Task: estimate the mBEEF result for Sn$_{5}$Pb$_{3}$O$_{12}$ (space group P1) (remark: doubtful: it includes the strain energy of another functional's geometry).
Answer: energy of mixing from Pb2O3 and Sn2O3 in the P21/c structure 62.41 meV/atom